phosphorus adatom on rhodium (111) by GGA-PBEsol → d(ad–Rh), shortest, most stable site 2.23 Å, adatom height at the lowest-energy site, relative to the outermost atom of the clean surface 1.62 Å, QTAIM (Bader) charge at the minimum-energy site 0.19 e, magnitude of the adatom's Hirshfeld magnetic moment (spin only) at the lowest-energy site 0.00 Bohr magnetons, E_hcp − E_fcc -0.054 eV